Computed values

According to r2SCAN+rVV10 shifted to the HSE06 gap, C7H7N5 (P21/c) has a refractive index n (λ → ∞) of 1.80, an optical dielectric constant of 3.25, an index of refraction at 589 nm of 1.86, a long-wavelength refractive-index anisotropy of 0.356, a birefringence at a wavelength of 589 nm of 0.415 and an Abbe coefficient of 16.

According to r2SCAN+rVV10 shifted to the HSE06 gap, C9H14N4O (P-1) has a refractive index n (λ → ∞) of 1.66, an optical dielectric constant of 2.76, an index of refraction at 589 nm of 1.68, a long-wavelength refractive-index anisotropy of 0.160, a birefringence at a wavelength of 589 nm of 0.171 and an Abbe coefficient of 51.